Calculated properties

Crystal & System & Theory & Remark & Equilibrium charge state over the entire bandgap of amorphous In$_{3}$GaZn$_{2}$O$_{8}$ [e] \\
\hline
Al on In's site near the interface of amorphous HfO2 on amorphous In3GaZn2O8 & 0.6 Å into the amorphous In3GaZn2O8 from interface 2, at a site bonded to 6 O & r2SCAN meta-GGA & one site in one model; shallow levels aren't counted & 0.00 \\
In on Al's site near the interface of amorphous Al2O3 on amorphous In3GaZn2O8 & 1.0 Å into the amorphous Al2O3 from interface 2, at a site bonded to 5 O & HSE06 hybrid DFT & one site in one model; shallow levels aren't counted & 0.00 \\